Cu2InGaTe4 in I-42m, under biaxial strain of +1% in the (001) plane / HSE / V/N 29 A^3/atom
BaSrPdAg in F-43m / MS-PBEl / V/N 30 A^3/atom
ScLu2AlO6 in C2/m / HSE / enthalpy of formation -3.5 eV atom⁻¹
TaAu5 in C2/m / DFT-LDA / V/N 17 A^3/atom